First-principles data

Formula  Space group  System  Functional  Remark  Bond length d of the most stretched Ru–Ru pair at a tensile strain of 12.5% [Å]  Bond length d of the most stretched Ru–Ru pair at a tensile strain of 15% [Å]
Ru (elemental ruthenium)  P63/mmc  ordered alloy with Hf on 1 of 16 Ru sites, neutral Ru15Hf cell of symmetry P-6m2, in tension along [0001], other stresses relaxed  r²SCAN  run without spin, though a magnetic state lies lower at the highest stress  3.050  3.148